Calculated properties

[B3LYP-D4/C-PCM] the aqueous cleavage of the Si-O bond of Si(NH2)2(OH)-OSiH3 (a cluster model of silicon oxynitride) by HF2⁻ with NH4⁺, 3 further explicit waters, etchant at 1 mol/L, its parts already together, associative path (remark: this method missed its lab check; probably overstates the barrier, as another protonated group would leave first): Gibbs energy rise at 25 °C (between the two points that set ωB97M-V's barrier) = 86.1 kJ/mol
[B3LYP-D4/C-PCM] Si-Si scission by HF₂⁻(aq) (Si model cluster: Si(SiH₃)F₂-SiH₃), 2 extra explicit H2O, [etchant] = 1 M, associative pathway (remark: this method missed its lab check): Gibbs energy rise at 25 °C (between the two points that set ωB97M-V's barrier) = 77.6 kJ/mol